First-principles data

r²SCAN predicts that La₂PdAl₆ (101̄0) in P3̄m1 (21.0 Å thin film) has an E_vac − EF of 3.02 eV. GGA-PBEsol predicts that a neutral palladium monovacancy (V_Pd) (site 1 of 3) in La₂Pd₄Al₃Si in P4̄m2 (30-atom simulation cell) has a mean density of states in a window of roughly ±0.4 eV centred on EF of 0.600 states/eV per atom. WC predicts that Ba₂Au₃ (101̄1) in R3̄m (12.2 Å thin film) has a mean density of states in a window of roughly ±0.2 eV centred on EF of 0.568 states/eV per atom. r²SCAN+SOC gives BaSi2 in P4332 a calculated energy gap between occupied and unoccupied states of 0.169 eV. r²SCAN gives a neutral cobalt monovacancy (V_Co) in double perovskite Ca₂CoWO₆ (40-atom simulation cell) an average outward breathing displacement of the defect's nearest neighbours of 0.112 Å and a max. displacement of host atoms of 0.244 Å. HLE17 predicts that germanium on the oxygen site (Ge_O) (site 1 of 3) in tantalum pentoxide in Pmmn (with 5% germanium) has a calculated largest gap near EF of 1.069 eV and a calculated energy gap between occupied and unoccupied states of 0.544 eV. In experiments on undoped Ta2O5 (phase not stated), the band gap is 3.9 eV. MACE-MPA-0 (machine-learned potential) predicts that SrHfPd2 in P4/mmm has a volume per atom of 22.0 Å3/atom. r²SCAN+rVV10 predicts that a neutral Se-on-Mo antisite (site 2 of 3) in TaMo3Se7Te in P3m1 (36-atom cell, from the pure elements) has an E_f of 4.73 eV. GGA-PBEsol gives titanium on the hafnium site (Ti_Hf) in HfNbZn₂ in P4/mmm (substitution level 1/8) a substitution energy E_sub of -0.07 eV. HSE gives Ba₂Zn₄InGe₃ in P4̄m2 a mean density of states in a window of roughly ±0.4 eV centred on EF of 0.232 states/eV per atom. HSE gives ordered Mg₀.₅Cd₀.₅S₀.₅Te₀.₅ (112̄0) in R3m (6.5 Å thin film) a ⟨dNN⟩ of 2.525 Å, a slab thickness between the outermost nuclei of 5.062 Å and a shortest interatomic distance of 2.361 Å. PET-MAD-S 1.6 (machine-learned potential) predicts that Mg₂La₃In₄ in C2/m has an incompressibility of 50 GPa. r²SCAN predicts that Ca₆ZnGa (1 0 0) in I4/mmm (13.1 Å thin film) has a calculated VBM–CBM gap of 0.00 eV. r²SCAN50 gives chlorine on the oxygen site (Cl_O) (site 3 of 3) in double perovskite lanthanum zinc titanate (substitution level 1/24) a calculated energy gap between occupied and unoccupied states of 6.053 eV, a net spin magnetization integrated over the cell of 1 μ_B and a max. atomic spin moment ms of 0.757 μ_B. OFR2 gives the (0001) surface of Cu in R-3m (12.4 Å film) (remark: doubtful: the k-mesh, or the interpolation on it, may be too coarse) an E_vac − EF of 4.91 eV. When Cu (fcc, Fm-3m) is measured, the work function is 4.4 eV (polycrystal). r²SCAN predicts that a neutral As vacancy (site 1 of 2) in Ga4As3Sb in Pmm2 (32-atom cell, from the pure elements) has an E_f of 3.68 eV. r²SCAN gives Ta substituting for W (next to 2 Mo, 1 Nb and 5 W) in NbW4Mo in C2/m (1 in 24) (remark: doubtful) a mean density of states in a window of roughly ±0.4 eV centred on EF of 0.426 states/eV per atom. HSE predicts that a thin (112̄0)-oriented layer of Ca₂LaAg₂Ge₂ (thickness t ≈ 11 Å (ordered-cell indices)) has a calculated VBM–CBM gap of 0.00 eV. TM gives CsFe2P2 in I4/mmm a mean density of states in a window of roughly ±0.4 eV centred on EF of 0.882 states/eV per atom. r²SCAN predicts that the (11-20) surface of Hf2GeN in P63/mmc (8.0 Å film) has a ⟨dNN⟩ of 2.292 Å, a slab thickness between the outermost nuclei of 6.390 Å and a shortest interatomic distance of 2.080 Å. r²SCAN predicts that a neutral magnesium monovacancy (v_Mg) in Mg₂VRh₅B₂ in P4/mbm (40-atom simulation cell) has an average outward breathing displacement of the defect's nearest neighbours of -0.006 Å and a max. displacement of host atoms of 0.061 Å. r²SCAN+rVV10 predicts that a neutral Zr vacancy (6-fold site) in Zr3N4 in R-3m (28-atom cell) (remark: doubtful: the moment doesn't fit the electron count, so bands are partly filled on this k-mesh) has a net spin magnetization integrated over the cell of 3.143 μ_B and a max. atomic spin moment ms of 0.310 μ_B. vdW-DF2 gives TiCo6P4 in P-6m2 a mean density of states in a window of roughly ±0.4 eV centred on EF of 0.830 states/eV per atom. DFT-LDA predicts that Hg substituting for Zn in Pd7Au3Zn2 in Fmmm (1 in 6) has a mean density of states in a window of roughly ±0.4 eV centred on EF of 0.741 states/eV per atom. PET-OMat-S (machine-learned potential) predicts that neutral interstitial hydrogen (Hᵢ) in WCo₃Ni₄ in I4/mmm (32-atom supercell, referenced to the pure elements) has an E_f of 0.14 eV. vdW-DF-cx predicts that sodium on the lithium site (Na_Li) (site 2 of 2) in Li₂LaYTe₄ in P2/m (substitution level 1/8) (remark: doubtful: it includes the strain energy of another functional's geometry) has a substitution energy E_sub of 0.07 eV. HSE predicts that Cs₂Rb₂RhO₄ in Cm has a max. atomic spin moment ms of 1.708 μ_B, a median energy of optical excitations of 7.836 eV and a ΔH_mix relative to Cs₄RhO₄ (C2/m) and Rb₄RhO₄ (C2/m) of 6.894 meV atom⁻¹. r²SCAN+rVV10 gives beta-B₃Si a formation energy from the elements of -0.04 eV/atom. GGA-PBEsol predicts that yttrium pyrogermanate in C2/m has an incompressibility of 129 GPa. GGA-PBEsol gives CaNiGe (1 0 0) in P4/nmm (6.2 Å thin film) a mean density of states in a window of roughly ±0.2 eV centred on EF of 0.654 states/eV per atom. WC predicts that NaMg₂InSe₄ in I4̄2m has a calculated largest gap near EF of 2.029 eV and a calculated energy gap between occupied and unoccupied states of 2.029 eV. r²SCAN+D3(BJ)-ATM gives the (001) surface of LaBiO4 in C2/c (10.3 Å film) an E_vac − E_CBM of 4.80 eV.